Simulation summary

crystal, space group, functional, remark, maximum zone-center phonon frequency (no LO-TO splitting) [cm^-1]
Pb₆CdTe₇, I4/mmm, PET-OMat-S (machine-learned potential), without LO-TO splitting, 124